| crystal | space group | system | functional | remark | substitution energy E_sub [eV] |
|---|---|---|---|---|---|
| intermetallic ScTi2Ru3 | P4/mmm | platinum incorporated on the ruthenium sublattice (next to 6 Ru and 8 Ti), 1 in 12 | HSE06 | - | -0.7 |
| Cd2OS | Pnma | mercury incorporated on the cadmium sublattice (4-fold site), 1 in 16 | HSE06 | doubtful: it includes the strain energy of another functional's geometry | 1.5 |